Computed values

RPBE on rescaled r2SCAN geometries run on ZrSi2 (zirconium disilicide) (Cmcm), one B atom captured by the Si monovacancy, lowest-energy Si site (remark: not checked against measurements) finished: log₁₀ c_v for 50% B trapping at 100 °C (c_v in vacancies per host atom) = -39.6, log₁₀ c_v for 50% B trapping at 400 °C (c_v in vacancies per host atom) = -22.2, log₁₀ c_v for 50% B trapping at 800 °C (c_v in vacancies per host atom) = -14.1
r2SCAN+rVV10 on rescaled r2SCAN geometries run on Ta2N (ditantalum nitride) (P-31m), one B atom captured by the N monovacancy, lowest-energy N site (remark: not checked against measurements; the lowest interstitial has a host atom off its site, which may take a high barrier to reach; in the undisturbed crystal it would dissolve less, bind to vacancies more strongly and perhaps move faster) finished: log₁₀ c_v for 50% B trapping at 100 °C (c_v in vacancies per host atom) = -29.6, log₁₀ c_v for 50% B trapping at 400 °C (c_v in vacancies per host atom) = -16.3, log₁₀ c_v for 50% B trapping at 800 °C (c_v in vacancies per host atom) = -10.1